Ni₉InSn₂ intermetallic in P4/mmm, #123, neutral Va_Ni (site 3 of 4), 48-atom supercell by r2SCAN => electronic DOS in a window of about ±0.4 eV centered on the Fermi energy 0.733 states/eV per atom, near-E_F spin polarization -29.95 %, largest on-site spin moment 0.355 Bohr magnetons